With HSE06, we obtain for RbLiSiF6 (P312) an electron effective mass of 0.64 mₑ.
Calculations on GeH3BrClF (Pnma) with HISS yield an electron effective mass of 2.13 mₑ.